Simulation summary

According to r2SCAN+rVV10 shifted to the HSE06 gap, Ag2(SH)Cl [No. 99] has a computed E_onset − Eg of 1.61 eV, a direct absorption onset at α = 10 μm⁻¹ of 4.21 eV, a direct absorption coefficient at 589 nm of 0.00 per μm and an ideal solar cell efficiency η (thickness L = 0.5 μm, direct absorption) of 0.0 %. At the r2SCAN shifted to the HSE06 gap level, Ba2ScF8 [No. 12] shows a computed E_onset − Eg of 0.09 eV, a direct absorption onset at α = 10 μm⁻¹ of 2.30 eV, a direct absorption coefficient at 589 nm of 0.49 per μm and an ideal solar cell efficiency η (thickness L = 0.5 μm, direct absorption) of 18.9 %. At the r2SCAN+rVV10 shifted to the HSE06 gap level, CaIn6Te10 [C2] shows a computed E_onset − Eg of 0.20 eV, a direct absorption onset at α = 10 μm⁻¹ of 2.64 eV, a direct absorption coefficient at 589 nm of 3.6 per μm and an ideal solar cell efficiency η (thickness L = 0.5 μm, direct absorption) of 23.5 %. According to r2SCAN+rVV10 shifted to the HSE06 gap, AuBS2 [No. 15] has a computed E_onset − Eg of 0.37 eV, a direct absorption onset at α = 10 μm⁻¹ of 3.20 eV, a direct absorption coefficient at 589 nm of 0.00 per μm and an ideal solar cell efficiency η (thickness L = 0.5 μm, direct absorption) of 8.2 %. According to r2SCAN shifted to the HSE06 gap, Nb2Co2AlSb [No. 122] has a computed E_onset − Eg of 0.28 eV, a direct absorption onset at α = 10 μm⁻¹ of 1.92 eV, a direct absorption coefficient at 589 nm of 18 per μm and an ideal solar cell efficiency η (thickness L = 0.5 μm, direct absorption) of 26.6 %. At the r2SCAN+rVV10 shifted to the HSE06 gap level, CsGeSb [No. 156] shows a computed E_onset − Eg of 0.08 eV, a direct absorption onset at α = 10 μm⁻¹ of 1.62 eV, a direct absorption coefficient at 589 nm of 22 per μm and an ideal solar cell efficiency η (thickness L = 0.5 μm, direct absorption) of 5.9 %. According to r2SCAN+rVV10 shifted to the HSE06 gap, KOsBr6 [R-3m] has a computed E_onset − Eg of 0.26 eV, a direct absorption onset at α = 10 μm⁻¹ of 1.79 eV, a direct absorption coefficient at 589 nm of 30 per μm and an ideal solar cell efficiency η (thickness L = 0.5 μm, direct absorption) of 25.1 %. At the r2SCAN+U+rVV10 shifted to the HSE06 gap level, KAgCoCl5 [No. 15] shows a computed E_onset − Eg of 0.01 eV, a direct absorption onset at α = 10 μm⁻¹ of 1.24 eV, a direct absorption coefficient at 589 nm of 13 per μm and an ideal solar cell efficiency η (thickness L = 0.5 μm, direct absorption) of 32.8 %. At the r2SCAN shifted to the HSE06 gap level, Tl2Pb2TeO6 [C2/m] shows a computed E_onset − Eg of 0.55 eV, a direct absorption onset at α = 10 μm⁻¹ of 3.36 eV, a direct absorption coefficient at 589 nm of 0.00 per μm and an ideal solar cell efficiency η (thickness L = 0.5 μm, direct absorption) of 3.1 %. At the r2SCAN shifted to the HSE06 gap level, Li3Er2YSe6 [No. 12] (remark: 4f levels left out) shows a computed E_onset − Eg of 1.18 eV, a direct absorption onset at α = 10 μm⁻¹ of 3.65 eV, a direct absorption coefficient at 589 nm of 0.00 per μm and an ideal solar cell efficiency η (thickness L = 0.5 μm, direct absorption) of 0.6 %. According to r2SCAN shifted to the HSE06 gap with spin–orbit coupling, PbTe [Cmcm] has a computed E_onset − Eg of 0.37 eV, a direct absorption onset at α = 10 μm⁻¹ of 1.03 eV, a direct absorption coefficient at 589 nm of 86 per μm and an ideal solar cell efficiency η (thickness L = 0.5 μm, direct absorption) of 6.1 %. At the r2SCAN shifted to the HSE06 gap with spin–orbit coupling level, Ra2H2Po [I4/mmm] shows a computed E_onset − Eg of 0.29 eV, a direct absorption onset at α = 10 μm⁻¹ of 3.01 eV, a direct absorption coefficient at 589 nm of 2.4 per μm and an ideal solar cell efficiency η (thickness L = 0.5 μm, direct absorption) of 21.6 %.